DFT results

Q: What does HSE06 give for monoclinic Cu$_3$SbTe$_2$Se$_2$ (C2) (remark: doubtful: it includes the strain energy of another functional's geometry)?
A: The enthalpy of mixing ΔH$_{mix}$ from the I-42m end members Cu$_3$SbSe$_4$ and Cu$_3$SbTe$_4$ is 9.506 meV atom⁻¹.